Formula & Symmetry & Case & Theory & Remark & Highest-frequency Γ mode without LO–TO splitting [cm-1] \\
\hline
rhombohedral SnNa2TeO6 & R3, rhombohedral & uniaxially strained by +2% along [0001] & r2SCAN+D3(BJ)-ATM & without LO-TO splitting & 679 \\
β-nickel monoaluminide & - & - & HSE06 & without LO-TO splitting & 292 \\
MoRu2Al & P4/mmm & - & PET-OMAD-S (machine-learned potential) & without LO-TO splitting & 362 \\
hexagonal GaZr4GeC2 & P-6m2, hexagonal & - & HSE06 & without LO-TO splitting & 581 \\
tetragonal GaAuTe2 & I-42d, tetragonal & in the unit cell of AgGaTe2 & BLYP+D4 & without LO-TO splitting & 196 \\
rhombohedral TiCrCN & R3m, rhombohedral & at 7.5 GPa & r²SCAN & without LO-TO splitting & 713 \\
monoclinic ZrTeS4 & C2/m, monoclinic & - & rev-vdW-DF2 & without LO-TO splitting & 310 \\
hexagonal ZnNiBaH6 & P-6m2, hexagonal & - & PBEsol & without LO-TO splitting & 1486 \\
orthorhombic SrCaMg4Si2Sn2 & Amm2, orthorhombic & - & r²SCAN & without LO-TO splitting & 322 \\
orthorhombic Cd5Se3Te2 & Imm2, orthorhombic & (010) in-plane biaxial strain of +1.6% & PBEsol & without LO-TO splitting & 185 \\
orthorhombic Ge2N2O & Cmc21, orthorhombic & uniaxially strained by +1% along [010] & r²SCAN & without LO-TO splitting & 914 \\
trigonal potassium hexafluororuthenate(V) (KRuF6) & P312, trigonal & - & r²SCAN & without LO-TO splitting & 656 \\